First-principles data

Formula & Symmetry & System & Theory & Remark & Result \\
\hline
Hf$_5$C$_2$ & #194 & - & DFT (r2SCAN) & - & net magnetization 0.00 Bohr magnetons per atom \\
Ti$_2$SeS$_2$ & #11 & - & r2SCAN+rVV10 & - & cell volume per atom 18.3 Å³/atom \\
LiSiB$_6$(010) & #64 & - & DFT (r2SCAN) & - & surface energy 2.38 J/m^2 \\
Mg$_3$IrO$_6$ & #206 & - & hybrid DFT (HSE06) & - & calculated E$_g$^dir 1.94 eV \\
Sc3ZrRu2CuCd & C2/m & - & r2SCAN+rVV10 & - & density ρ 7.06 g/cm³; cohesive energy 5.13 eV atom⁻¹; total density of states (TDOS) at E$_F$ 0.58 per eV per atom \\
Cu$_3$Co$_9$O$_{16}$ & #115 & - & r2SCAN+U & - & shear elastic modulus 86 GPa; Young's modulus 229 GPa \\
BaCo$_4$N$_2$ & #1 & - & DFT (r2SCAN) & - & cell volume per atom 14.4 Å³/atom \\
lithium iron nitride (Li$_3$FeN$_2$) & #72 & double counting: following, bands: r2scan, kelvin: 600 & r2SCAN+DMFT at 600 K & - & spectral weight on magnetic ions normalised to the total at the poorer edge of the DMFT energy gap, assigned 0 if there is no gap or a broad band sets it 0.00 % \\
PbHg2F6 & P321 & - & GW (G₀W₀@r2SCAN) & - & calculated energy band gap 3.73 eV \\
ilmenite silver antimonate & #148 & - & DD-RSH-CAM with spin-orbit coupling & - & calculated smallest vertical gap relative to the band gap E$_g$, both from DD-RSH-CAM 0.03 eV \\
Ti$_2$Ni$_3$Bi$_3$ & #151 & - & r2SCAN+rVV10 & - & density ρ 9.66 g/cm³; energy relative to competing phases 60 meV per atom; cohesive energy 4.28 eV atom⁻¹; total density of states (TDOS) at E$_F$ 0.55 per eV per atom \\
Ti$_6$Ge$_5$ & #72 & - & DFT (r2SCAN) & - & bulk elastic modulus 139 GPa \\
perovskite CaNbO$_3$ & - & - & DFT (r2SCAN) & - & calculated energy band gap 0.00 eV \\
Y2AgIn2 & Cm & - & DFT (r2SCAN) & - & net magnetization 0.06 Bohr magnetons per atom \\
SrScCoRuAg & #2 & - & DFT (r2SCAN) & - & density ρ 6.12 g/cm³; energy relative to competing phases 65 meV per atom; cohesive energy 4.22 eV atom⁻¹; total density of states (TDOS) at E$_F$ 0.60 per eV per atom \\
KNbTe$_2$ & #166 & - & DFT (r2SCAN) & - & bulk elastic modulus 34 GPa \\
CaCrSb & #189 & - & r2SCAN+rVV10 & - & largest atomic magnetic moment 3.95 μ_B; μ_0M_s 0.00 T; energy advantage of parallel spin alignment over the best alternative arrangement -189 meV per magnetic atom \\
YScMnNiIr & #5 & - & DFT (r2SCAN) & - & largest atomic magnetic moment 3.77 μ_B; μ_0M_s 0.00 T; magnitude of the spin polarisation of the Fermi-level density of states 0.00 %; energy advantage of parallel spin alignment over the best alternative arrangement -33 meV per magnetic atom \\
Fr$_2$RbSb & #216 & - & hybrid DFT (HSE06) & - & calculated E$_g$^dir 1.19 eV \\
LaMnF$_6$ & #11 & - & r2SCAN+U & - & enthalpy of formation -3.61 eV atom⁻¹ \\
LiCuO2 & Fd-3m & - & r2SCAN+U & - & bulk elastic modulus 139 GPa \\
Mn$_4$Ir$_3$Al$_4$(113) & #123 & - & DFT (r2SCAN) & - & electron work function 4.71 eV \\
ScRuN & #143 & - & DFT (r2SCAN) & - & enthalpy of formation -1.31 eV atom⁻¹ \\
Sr$_3$Er$_2$Ru$_{12}$O$_{36}$ & #166 & - & DFT (r2SCAN) & 4f moments left out & net magnetization 0.00 Bohr magnetons per atom \\